1. LaBiO2Se (space group P21/m): DFT-r2SCAN volume 21.2 Å³ per atom
2. LaFe6Al6 (space group Immm): DFT-r2SCAN volume 14.8 Å³ per atom
3. CsNa2NpI8 (space group P2/m): r2SCAN+U volume 46.7 Å³ per atom
4. Ba3CrNp2O9 (space group P-3m1): DFT-r2SCAN volume 15.2 Å³ per atom
5. C30H40FeN2S6 (space group P-1): r2SCAN+rVV10 volume 9.8 Å³ per atom
6. CaRh3ZnGa (space group P-6m2): DFT-r2SCAN volume 16.9 Å³ per atom
7. MgRh2Ga (space group Fm-3m): DFT-r2SCAN volume 13.9 Å³ per atom
8. UTe2Br6 (space group P-1): r2SCAN+rVV10 volume 34.8 Å³ per atom
9. Zr2InS (space group R3m): DFT-r2SCAN volume 20.8 Å³ per atom
10. MgZrNi4 (space group F-43m): DFT-r2SCAN volume 13.1 Å³ per atom
11. Nb4GaGeC2 (space group P-6m2): DFT-r2SCAN volume 14.4 Å³ per atom
12. C15H13BrO4 (space group P-1): r2SCAN+rVV10 volume 9.6 Å³ per atom